Simulation summary

We ran GGA-PBEsol on K2MnF4 (I4/mmm) (-0.5% biaxial strain in the (001) plane) and found that its lattice parameter a is 4.137 Å, its cell parameter along the c axis is 13.16 Å, its density ρ is 3.083 g/cc, its mean nearest-neighbor separation is 2.220 Å, its minimum first-shell coordination distance d_min of K is 2.572 Å and its longest K bond length in the first coordination shell is 2.931 Å. In experiments on unstrained K2MnF4 (K2NiF4 type, I4/mmm), the density is 3 g/cm³ (pycnometry). In experiments on unstrained K2MnF4 (K2NiF4 type, tetragonal, I4/mmm), a = 4.166, c = 13.217 Å (single crystal, 298 K, X-ray diffraction).
When alpha-Co (#194) (biaxially strained by +1% in the (0001) plane) is calculated with GGA-PBE, the computed band gap is 0.0 eV. As measured, unstrained Co (P63/mmc) has a band gap of 0 eV (a metal, no gap).
When FeCo (#166) is calculated with PET-OMat-S (machine-learned potential), the relative energy E_rel vs. the CsCl-type polymorph is 115.7 meV per atom.
We ran SevenNet-0 (machine-learned potential) on RuAlLa2O6 (#148) and found that its lowest Γ-point phonon frequency excluding acoustic modes (imaginary reported as negative) is 81.98 cm-1.